First-principles data

α-cristobalite SiO2(101) with 4.9 single Si-OH groups per nm², reaction O-Hf(C5H5)(NMe2)2* + iPrOH → O-Hf(C5H5)(NMe2)(OiPr)* + HNMe2 (co-reactant's ligand exchange; following O-H* + HfCp(NMe2)3 → O-Hf(C5H5)(NMe2)2* + HNMe2; the grafted Hf is bonded to one O of the surface), 1.63 nm² cell by r2SCAN+rVV10 (remark: other bonds change too) -> zero-point vibrational contribution to the energy of reaction, from isolated reactants to isolated products -0.02 eV
Zr (P63/mmc), slip by 1/3[-12-10] on (10-10), under 3% tensile strain along the plane's normal, counting the work against that constant stress by r2SCAN (remark: not checked against measurements) -> unstable SFE with out-of-plane relaxation only 181 mJ/m², fractional slip displacement at the energy maximum, relaxed only along the plane normal 0.33, τ_max (relaxed only along the normal) 2.35 GPa
the aqueous conversion of [Hf(C2H4NO2)(OH)4]⁻ (distorted octahedral, singlet, ligand bound by 1 amine N and 1 carboxyl O) to [Hf(C2H4NO2)(OH)4(H2O)]⁻ (octahedral, singlet, ligand bound by 1 carboxyl O), balanced by liquid water; ligand, in any protonation state: glycinate by PBE0-D3(BJ)/SMD//B3LYP-D4 with no outer waters (remark: not checked against measurements) -> ΔG° at 25 °C 25.0 kJ mol⁻¹
the gas-phase dissociative electron attachment e⁻ + WF5Cl → WF5⁻ + Cl by r2SCAN-D4//ωB97X-D3(BJ) (remark: not checked against measurements) -> thermochemical threshold E_th(0 K) 1.54 eV
a-In–Ga–Zn–O with cation ratio In:Ga:Zn = 1:2:1, O atom (bonded to 1 In and 2 Ga; 2.83 Å from the defect) at interstitial H (charge -1; as H on metal; nearest metals Zn at 1.6 Å, Ga at 1.8 Å, In at 3.1 Å, Ga at 3.2 Å and Ga at 3.2 Å) by r2SCAN (remark: such values missed their lab check; a learned potential made the glass; usually not the lowest form at this charge) -> NQCC C_Q for ¹⁷O 6.32 MHz, asymmetry parameter η of the electric field gradient tensor 0.16
BPSG dielectric containing three boron and two phosphorus atoms per 14 silicon atoms (represented by Si28B6P4O75), reaction P-O + HF → P-F + H-O of one molecule with one P-O bond, at one 1.56 Å bond picked as typical, with the attacked P bonded to 4 O, and the leaving O to 1 P and 1 Si at an angle of 151° to the bond by r2SCAN+rVV10 (remark: this method missed its lab check on reaction energies; the glass is a bond-switching model) -> ΔE_rxn (vs. free molecule + empty glass, negative = favourable) -0.44 eV
carbon (C) (Fd-3m), ordered alloy formed by replacing 1 out of every 16 C atoms with N, neutral C15N cell of symmetry R3m, in shear on (111) along [11-2], other stresses relaxed by RPBE (remark: may be of another magnetic state; the cell distorts with no load, and only one orientation of that was followed) -> true stress in shear at 1.4% strain 5.52 GPa, true stress in shear at 3.5% strain 13.4 GPa, true stress in shear at 5.2% strain 19.5 GPa, true stress in shear at 6.1% strain 22.4 GPa, true stress in shear at 7% strain 25.1 GPa, true stress in shear at 8.8% strain 29.5 GPa
the gas-phase dissociative electron attachment e⁻ + RhH(CO)4 → Rh(CO)4⁻ + H by PBE0-D3(BJ)//ωB97X-D3(BJ) (remark: not checked against measurements) -> thermochemical threshold E_th(0 K) 0.02 eV
AlF* on Al/Ni-terminated NiAl(110) by detailed balance with unit sticking on optB88-vdW//rev-vdW-DF2 (remark: the same calculation in rev-vdW-DF2 missed its lab check on binding energies) -> desorption rate constant at 200 °C, log10(k/s⁻¹) -5.8, desorption rate constant at 300 °C, log10(k/s⁻¹) -2.1, desorption rate constant at 400 °C, log10(k/s⁻¹) 0.5
clean (111) surface of copper, N atom (in C6H16NSi; bonded to 2 C and Si) of reacted SiH3(NiPr2) (split into C6H16NSi (on Cu) and H (on Cu)), coverage 1.14 per nm² by PBEsol ΔSCF on r2SCAN+rVV10 geometries (remark: not checked against measurements; other products may be lower) -> vacuum-referenced N 1s BE shift (adsorbate-free substrate's work function added) from the gas-phase SiH3(NiPr2) value for N with bonds to 2 C and Si -0.88 eV
gallium antimonide (GaSb) (F-43m), cleavage along the (110) plane, cut between atomic planes 2.17 Å apart, with Ga and Sb outermost on both sides by HSE06 on r2SCAN geometries (remark: not checked against measurements) -> relaxed cleavage energy (sum over both faces, 1×1 cell) 1.074 J m⁻²
interstitial C at the (211) twin boundary in C11b WSi2, one solute atom per 0.85 nm² by r2SCAN (remark: not checked against measurements) -> ΔW_sep per solute atom (Rice-Wang), solute at the most stable site of either fracture surface, negative for embrittlement -1.17 eV, change in work of separation per area, solute in the most favourable surface site on either side of the fracture -0.22 J m⁻², E(solute at its most stable site on either fracture surface) − E(solute on an interstitial site in bulk WSi2) -4.06 eV
Ge dangling bond with three Ge back-bonds in the near-interface region of Ge(001) covered by GeO2, 1.5 Å into the Ge from interface 2, total charge 0, reaction: Ge• + H2 → Ge-H + H by RPBE (remark: one path at one site in one model; the released atom ends up bonded, not free; not checked against measurements) -> apparent activation energy relative to the separated neutral dangling bond and gas-phase H2 1.34 eV, energy of the separated products relative to the separated reactants 1.79 eV
amorphous InGaZnO4 of low density (4.75 g/cm³), Zn atom (bonded to 4 O; to 3 O without the defect; 2.55 Å from the defect) at interstitial H (charge -1; as a hydroxyl; nearest metals Ga at 2.4 Å, Zn at 2.6 Å, In at 2.8 Å, Zn at 3.3 Å and Zn at 3.4 Å) by r2SCAN (remark: such values missed their lab check; a learned potential made the glass; metals trap two of the electrons, and in HSE06 such forms are almost never as stable as charge +1; includes a lasting rearrangement of the glass) -> C_Q(⁶⁷Zn) -39.5 MHz, asymmetry parameter η of the electric field gradient tensor 0.41
an O vacancy in amorphous In-Ga oxide (In:Ga = 3:1), 180-atom sample no. 7 by HSE06 (relaxed in HSE06) + transition-state theory with r2SCAN prefactors (remark: a learned potential made the glass; not checked against measurements) -> base-10 logarithm of the defect diffusivity in cm²/s at 100 °C in the +2 charge state -24.1, base-10 logarithm of the defect diffusivity in cm²/s at 200 °C in the +2 charge state -19.7, base-10 logarithm of the defect diffusivity in cm²/s at 300 °C in the +2 charge state -16.9, base-10 logarithm of the defect diffusivity in cm²/s at 400 °C in the +2 charge state -14.8
reaction Mo(CH2CHCH2)Cp(CO)2* → Mo(CH2CHCH2)(CO)2* + (Cp)* on Mo(110) precovered with 11.4 H per nm², 1.75 nm² cell by harmonic transition-state theory on optB88-vdW//rev-vdW-DF2 (remark: the same calculation in rev-vdW-DF2 missed its lab check on clean surfaces' barriers; an adsorbed state may be short-lived; a lower path may have been missed; only an estimate, as no saddle converged; may be too fast, as any rise to the separated fragments isn't counted; DFT didn't follow the whole path) -> log10 k_f(200 °C) in s⁻¹ -22.5, log10 k_f(300 °C) in s⁻¹ -16.1, log10 k_f(400 °C) in s⁻¹ -11.6
[TaO(C3H2O4)(OH)2(H2O)]- in aqueous media, octahedral, singlet, ligand bound by 2 carboxyl O; ligand, in any protonation state: malonate by B3LYP-D4/C-PCM with 12 explicit outer waters -> mean tantalum–carboxyl oxygen bond length 2.099 angstrom, d_avg(Ta=O) 1.775 angstrom, mean tantalum–oxygen distance for coordinated OH⁻ 1.965 angstrom, Ta–water bond distance (avg.) 2.378 angstrom, number of hydrogen bonds donated to outer-sphere water molecules 4, number of H-bonds accepted by the solute from the outer waters 8
atomic Cl adsorbed on amorphous Si2N2O with 1.7 NH2, 3.4 OH and 3.4 NH per nm², coverage 0.85 per nm² by rev-vdW-DF2//r2SCAN+rVV10 (remark: not checked against measurements; one small patch, and a learned potential made the glass; the surface is metastable, as it has a lower form) -> E_slab+ads − E_slab − E_ads,free -1.38 eV, E(adsorbate/surface) − E(surface) − ½E(Cl2) 0.04 eV
SiClI2 adsorbed on Si-terminated CoSi2(111) by RPBE//rev-vdW-DF2 (remark: the same calculation in rev-vdW-DF2 missed its lab check) -> energy of formation from HCl(g), SiH4(g), HI(g) and H2(g) -2.15 eV
SiH2F-GeH3 + CH3C(O)OOH reaction in water (Si-Ge bond oxidation, cluster model of SiGe), 3 further explicit waters, etchant at 1 mol/L, multistep oxidation by ωB97M-V/C-PCM//B3LYP-D4 (remark: this method missed its lab check; ωB97M-V's barriers for Ge and SiGe are far above those from measured etch rates) -> ΔG‡(25 °C, largest rise from reactants or any earlier minimum) 83.3 kJ mol⁻¹, log10 of the pseudo-first-order Eyring rate constant per bond in s⁻¹ at 25 °C and 1 mol/L etchant -1.8
gas-phase dissociative attachment (e + FeF(CO)2 → CO + FeF(CO)⁻) by PBE0-D3(BJ)//ωB97X-D3(BJ) (remark: not checked against measurements; a ground state's spin is unsure) -> thermochemical threshold E_th(0 K) -0.34 eV
Si adatom on the Si/V-terminated (11-20) surface of C40 VSi2, ideal cut, lowest-energy termination by RPBE (remark: the same calculation in r2SCAN missed its lab check on pure metals' adatoms; uses lower magnetic states in which it wasn't relaxed; this ideal face wouldn't be stable in equilibrium) -> migration barrier parallel to [001] 1.34 eV, energy barrier to migration at right angles to [001] 0.93 eV
Si(100)-2×1 saturated with one NH2 and one H per dimer (NH2 groups aligned on one side of the row), band of the N-H stretch of NH bonded to Hf and Si (one mode per cell) at the reacting site after the step N-H* + HfCl4 → N-HfCl3* + HCl, 1.2 nm² cell by rev-vdW-DF2 (remark: not checked against measurements; the product may have lower forms) -> infrared intensity I_⊥ (per cell, field perpendicular to the surface plane) 0.1 km/mol
surface reaction CCHCH2CCCH2CH2CHO(ads) + O(ads) → CCHCH2CCCH2CH2CO(ads) + OH(ads) on Ir(211) by rev-vdW-DF2 -> C-H bond length in the transition state (breaking bond) 1.37 angstrom, d_TS(H-O), forming bond 1.28 angstrom, imaginary frequency of the transition state (magnitude, rigid slab) 1393 cm^-1, transition-state net Bader charge of the adsorbate -1.48 e, E_ZPE(TS) − E_ZPE(IS) -0.15 eV